Calculated properties

formula & symmetry & system & theory & phonon frequency at which cumulative κ_lat reaches 50% of the total [1/cm] & phonon frequency at which cumulative κ_lat reaches 90% of the total [1/cm] \\
\hline
LaCuO3 & Ama2, No. 40 & 300 K & DFT (r2SCAN) & 55 & 139 \\